We ran r2SCAN+D3(BJ) on ZrP<sub>2</sub>O<sub>6</sub>H<sub>2</sub> (space group P-3m1) and found that its formation energy is -2.38 eV/atom.
We ran AM05 on Rb2CoF4 (space group I4/mmm) (spins ferromagnetic) (remark: doubtful: it includes the strain energy of another functional's geometry) and found that its formation energy is -2.45 eV/atom.
We ran HSE on Ta<sub>3</sub>Pd (space group Pm-3n) and found that its formation energy is -0.21 eV/atom.
When PbPd<sub>6</sub>Bi (space group Amm2) is calculated with HSE (remark: doubtful: it includes the strain energy of another functional's geometry), the formation energy is -0.46 eV/atom.
We ran HSE on Zn4SSe3 (space group Pmc21) and found that its formation energy is -0.88 eV/atom.
We ran MS0 on Sn<sub>6</sub>Ge<sub>5</sub>Pb (space group P3m1) (remark: doubtful: it includes the strain energy of another functional's geometry) and found that its formation energy is 0.14 eV/atom.
We ran GGA-PBEsol on CuInSn (space group F-43m) and found that its formation energy is -0.03 eV/atom.
When KHCl2 (space group R-3m) is calculated with GGA-PBEsol, the formation energy is -1.32 eV/atom.
We ran HSE on Na<sub>2</sub>MgH<sub>4</sub> (space group I4/mmm) and found that its formation energy is -0.23 eV/atom.
We ran SCAN on MgRuO4 (space group I41/amd) (remark: doubtful: it includes the strain energy of another functional's geometry) and found that its formation energy is -1.45 eV/atom.
When Hf<sub>3</sub>Ta<sub>3</sub>Si<sub>4</sub> (space group Amm2) is calculated with LAK (remark: doubtful: it includes the strain energy of another functional's geometry), the formation energy is -0.74 eV/atom.
We ran PET-OMat-S (machine-learned potential) on P3AsS6 (space group P21/m) (remark: doubtful: it includes the strain energy of another functional's geometry) and found that its formation energy is -0.01 eV/atom.
When Co<sub>3</sub>SiTe<sub>4</sub> (space group I-42m) is calculated with r²SCAN (remark: doubtful: it includes the strain energy of another functional's geometry), the formation energy is 0.24 eV/atom.
We ran GGA-PBEsol on CoWSb<sub>2</sub> (space group P6<sub>3</sub>/mmc) and found that its formation energy is 0.22 eV/atom.
We ran GGA-PBEsol on LuOH (space group F-43m) and found that its formation energy is -2.32 eV/atom.
We ran GGA-PBEsol on Zr<sub>3</sub>As (space group I-4) and found that its formation energy is -0.79 eV/atom.